Simulation summary

Compound, Case, Method, Remark, Result
amorphous InGaZnO4, "Zn atom (bonded to 5 O at 1.95 to 2.37 Å), defect-free, melt-quenched sample 7", r²SCAN with semicore states, "such values missed their lab check; a learned potential made the glass; the sign means little, as η is near 1", C_Q (e²qQ/h) of ⁶⁷Zn 14.1 MHz
amorphous In-Ga-Zn oxide (In:Ga:Zn = 3:1:2), "Zn atom (bonded to 4 O; to 5 O without the defect; 3.26 Å from the defect) at interstitial H (charge -1; as a hydroxyl; nearest metals In at 2.7 Å, In at 2.8 Å, In at 2.8 Å, Ga at 2.9 Å and Zn at 3.3 Å)", DFT (r2SCAN), "such values missed their lab check; a learned potential made the glass; it may ionize in a larger cell; metals trap two of the electrons, and in HSE06 such forms are almost never as stable as charge +1", C_Q (e²qQ/h) of ⁶⁷Zn 18.5 MHz; quadrupolar asymmetry 0.40
"amorphous mixed oxide of indium, gallium and zinc in the atomic proportions 1:1:4", "Zn atom (bonded to 4 O at 1.93 to 2.12 Å), defect-free, melt-quenched sample 2", HSE06 on r²SCAN geometries, "such values missed their lab check; a learned potential made the glass; the sign means little, as η is near 1", C_Q (e²qQ/h) of ⁶⁷Zn -19.9 MHz
amorphous InZnO_x (In/Zn = 1/3), "Zn atom (bonded to 4 O; 3.08 Å from the defect) at an O vacancy holding one H (charge -1; as H on metal; the missing O was bonded to 1 In and 3 Zn; nearest metals Zn at 1.5 Å, Zn at 1.8 Å, In at 2.0 Å, Zn at 2.5 Å and Zn at 3.1 Å)", HSE06 on r²SCAN geometries, "such values missed their lab check; a learned potential made the glass; it may ionize in a larger cell; metals trap two of the electrons, and in HSE06 such forms are almost never as stable as charge +1", C_Q (e²qQ/h) of ⁶⁷Zn 15.7 MHz